First-principles data

gas-phase SiF2ClI fragmenting into SiFClI and atomic fluorine
functional: PBE0-D3(BJ)//ωB97X-D3(BJ)
remark: not checked against measurements
bond dissociation energy at 0 K: 6.32 eV

the gas-phase dissociation 1,3-C4F6 → CF2CFCCF2 + F, parent molecule: hexafluoro-1,3-butadiene
functional: ωB97M-V//ωB97X-D3(BJ)
remark: not checked against measurements
bond dissociation energy at 0 K: 4.62 eV